Calculated properties

[PBEsol on HSE06 geometries] C (space group Fd-3m, No. 227), nearest-neighbor As_{C}–Be_{C} pair, charge 0, spin 1/2, about C3v symmetry, nucleus: C with 3 C at 1.51 to 1.54 Å and 1 Be at 1.62 Å, 2.49 Å from the atom with the most spin, mean of 3 alike: isotropic ¹³C hyperfine coupling a = 23.1 MHz, axial ¹³C hyperfine coupling b (A∥ = a + 2b) = 12.1 MHz, net spin on the atom (in its Voronoi cell) = 0.097 electrons
[r2SCAN on HSE06 geometries] 3C-CSi (space group F-43m, No. 216), Si_{i} defect, 3C polytype, charge +2, spin 1, about C3v symmetry, nucleus: C with 5 Si at 1.83 to 2.01 Å, 1.83 Å from the atom with the most spin, mean of 3 alike (remark: the ground state is unsure; the cell is far too small for this state; in a test radical the isotropic part was over 25% off the all-electron value): isotropic ¹³C hyperfine coupling a = 26.5 MHz, axial ¹³C hyperfine coupling b (A∥ = a + 2b) = 0.13 MHz